First-principles data

Formula	Symmetry	System	Theory	Remark	Isotropic hyperfine parameter a(⁶⁹Ga) [MHz]	Anisotropic part (A∥ − a$_{iso}$)/2 of the ⁶⁹Ga hyperfine interaction [MHz]
beta-gallium oxide	-	F-vacancy pair (FO–VGa), charge -1, spin 1/2, on the Ga site with 4 O at a mean 1.84 Å and the O site with 3 Ga at a mean 1.91 Å, about Cs symmetry, nucleus: Ga with 6 O at 1.96 to 2.04 Å, part of the defect, 3.71 Å from the atom with the most spin	HSE06	the isotropic part lacks core polarization	-1.87	0.38
alpha-gallium nitride	-	Pt on the Ga site (PtGa), charge 0, spin 3/2, about C3v symmetry, nucleus: Ga with 4 N at 1.94 to 1.96 Å, 5.21 Å from the atom with the most spin	PBEsol on HSE06 geometries	the isotropic part lacks core polarization	4.52	0.34
InGaZnO4	P2/m	Co on Ga's site, Ga and Zn ordered in rows, charge 0, spin 2, about Cs symmetry, nucleus: Ga with 5 O at 1.88 to 2.10 Å, 3.08 Å from the atom with the most spin	DD-PBE0 on HSE06 geometries	the isotropic part lacks core polarization	-7.91	0.46
zinc-blende GaAs	F-43m	vacancy of Ga, charge -2, spin 1/2, about C3v symmetry, nucleus: Ga with 4 As at 2.43 to 2.48 Å, 4.61 Å from the atom with the most spin, mean of 6 alike	PBEsol on HSE06 geometries	sensitive to the k-mesh; rough, as it's sensitive to the k-mesh; the isotropic part lacks core polarization	-5.27	-0.17
zinc-blende gallium phosphide	F-43m	interstitial H (H$_\text{i}$), charge 0, spin 1/2, about C3v symmetry, nucleus: Ga with 4 P at 2.35 to 2.38 Å and 1 H at 2.53 Å, 3.9 Å from the atom with the most spin, mean of 3 alike	DD-PBE0 on HSE06 geometries	this charge is never the stable one; the isotropic part lacks core polarization	238	7.70